Calculated properties

* zinc-blende GaP [F-43m], O on P's site next to Te on P's site, charge +1, spin 1/2, about C1 symmetry, nucleus: P with 4 Ga at 2.32 to 2.37 Å, 2.37 Å from the atom with the most spin: r²SCAN on HSE06 geometries (remark: this charge is never the stable one) net spin within the atom's Voronoi cell 0.056 electrons
* individual P atom on the (100) surface of Pd: RPBE (remark: not checked against measurements; the program warned about an electronic state; the slab's magnetism may be an artefact) adsorption energy relative to the free atom (negative = bound) -5.811 eV